Computed values

1. TiHfCN (space group P4/mmm), +2% biaxial strain in the (001) plane, other dimensions held: PBE DOS near EF (about ±0.2 eV) 0.325 states/eV per atom, Fermi velocity averaged over the Fermi surface 6.209 10⁵ m/s, elastic strain energy 15.79 meV per atom, direction-averaged in-plane stress σip (positive for tension) 10.83 GPa
2. manganese monotelluride (MnTe) (space group P6₃/mmc): PBE (remark: doubtful) DOS near EF (about ±0.2 eV) 0.307 states/eV per atom
3. Hf₂Ti₂CN₃ (space group Cm), -0.8% (001) biaxial strain: PBEsol DOS near EF (about ±0.2 eV) 0.350 states/eV per atom
4. TaNbSi2 (space group R-3m), on the lattice of TaMoSi2: PBE DOS near EF (about ±0.2 eV) 0.621 states/eV per atom, Fermi velocity averaged over the Fermi surface 5.089 10⁵ m/s
5. Mn₃B (space group Cmcm), cell parameters taken from Re₃B: LDA (VWN) DOS near EF (about ±0.2 eV) 1.397 states/eV per atom, spin polarization near EF 27.61 %, maximum local spin moment 2.622 μB
6. PtPd₂NiSi₄ (space group Pm), pressurized to 1.5 GPa: PBE DOS near EF (about ±0.2 eV) 0.282 states/eV per atom
7. hafnium disilicide (HfSi₂) (space group Fddd): r²SCAN DOS near EF (about ±0.2 eV) 0.282 states/eV per atom
8. Nb4AsP3 (space group Cm): PBEsol (remark: doubtful) DOS near EF (about ±0.2 eV) 0.161 states/eV per atom
9. WReO₆ (space group P4/mmm): PW91 DOS near EF (about ±0.2 eV) 0.172 states/eV per atom
10. khatyrkite (Al₂Cu): revPBE DOS near EF (about ±0.2 eV) 0.337 states/eV per atom
11. NbZrO₄ (space group P4̄m2), -1.5% (110) biaxial strain: PBEsol DOS near EF (about ±0.2 eV) 0.631 states/eV per atom
12. strontium copper tellurate (Sr₂CuTeO₆) (space group Fm3̄m): r²SCAN+rVV10 (remark: doubtful: a missing or small moment may come from starting with too little spin, or none) DOS near EF (about ±0.2 eV) 0.315 states/eV per atom
13. Zr₅Al₂C₃ (space group R3̄m), -1.6% (112̄0) biaxial strain: AM05 DOS near EF (about ±0.2 eV) 0.312 states/eV per atom
14. TiPtSiGe (space group Pmn21): r²SCAN DOS near EF (about ±0.2 eV) 0.363 states/eV per atom
15. HfPtS₂Te₂, freestanding sheet, uniaxial strain εxx = +1.5%, x ∥ shortest lattice vector: r²SCAN+rVV10 (remark: doubtful) DOS near EF (about ±0.2 eV) 0.251 states/eV per atom
16. Sn2NS (space group P4/mmm): LDA DOS near EF (about ±0.2 eV) 0.632 states/eV per atom